First-principles data

Q: What does r2SCAN+rVV10 give for the reaction O-Co(iPr-amd)* + H2S → O-Co(SH)* + HiPr-amd (co-reactant's ligand exchange; following O-H* + Co(iPr-amd)2 → O-Co(iPr-amd)* + HiPr-amd; the grafted Co is bonded to one O and one OH of the surface; iPr-amd = N,N'-diisopropylacetamidinato) on SiO2(101) surface (α-cristobalite) bearing 4.9 OH/nm² as single silanols (1.63 nm² surface cell) (remark: the reference surface isn't in its lowest form; the reference surface relaxed to a lower form)?
A: The Co–S distance for the bond formed in the reaction, in the product is 2.18 Å and the H–O distance for the bond formed in the reaction, in the product is 0.96 Å.